formula & symmetry & system & method & energy difference ΔE with respect to the unstrained lattice [meV per atom] & average in-plane stress (σ$_{xx}$ + σ$_{yy}$)/2 (tensile > 0) [GPa] \\
\hline
MgZn5O6 & P31m & -1% biaxial strain in the (10-10) plane & rigid-ion Morse (force field) & 1.020 & -1.349 \\